Q: What does WC give for Lu2Mo2C3 (space group C2/m) (-1.5% biaxial strain in the (001) plane)?
A: The theoretical VBM–CBM gap is 0.00 eV.

Q: What does GW (G0W0 from PBEsol) give for MoTaS4 (space group P-6m2)?
A: The theoretical VBM–CBM gap is 0.00 eV.

Q: What does HSE06 give for Cs3K2AuBi2 (space group R-3m) (+5.4% shear strain between [0001] and [11-20])?
A: The theoretical VBM–CBM gap is 0.97 eV.

Q: What does SCAN0 give for BeHg2Se2Te (space group P3m1)?
A: The theoretical VBM–CBM gap is 1.36 eV.

Task: estimate the B3PW91 result for BiSbO2Se (space group Cmmm) (under biaxial strain of -1.5% in the (001) plane).
Answer: theoretical VBM–CBM gap 0.83 eV

Q: What does r²SCAN+D3(BJ) give for CH4N2Se (space group P21/c) (on the lattice of CH4N2S)?
A: The theoretical VBM–CBM gap is 4.05 eV.

Q: What does HSE06 give for SrHfPb2O6 (space group F-43m)?
A: The theoretical VBM–CBM gap is 4.18 eV.

Q: What does r2SCAN give for Ti4RuAu (space group P4/mmm) (uniaxial [001] strain of +2.4%)?
A: The theoretical VBM–CBM gap is 0.00 eV.

Q: What does WC give for RhCu2Al4 (space group Cmmm)?
A: The theoretical VBM–CBM gap is 0.00 eV.

Task: estimate the HSE06 result for VHf3S4Te4 (space group P3m1).
Answer: theoretical VBM–CBM gap 0.00 eV

Q: What does PBEsol give for Au3Sb (space group Pm-3m)?
A: The theoretical VBM–CBM gap is 0.00 eV.

Task: estimate the r²SCAN+SOC result for SrMgAg5 (space group I-4m2) (under biaxial strain of -0.5% in the (001) plane).
Answer: theoretical VBM–CBM gap 0.00 eV

Q: What does HISS give for Ag5Au2 (space group I4/mmm) (under biaxial strain of +1% in the (100) plane)?
A: The theoretical VBM–CBM gap is 0.00 eV.

Q: What does r²SCANh give for Cd2HgSnTe4 (space group P1)?
A: The theoretical VBM–CBM gap is 1.04 eV.

Q: What does HSE06 give for ordered CsCaAs0.25P0.25Sb0.5 (space group Ama2)?
A: The theoretical VBM–CBM gap is 2.20 eV.

Q: What does HSEsol give for CsZnCoH6 (space group P312)?
A: The theoretical VBM–CBM gap is 3.09 eV.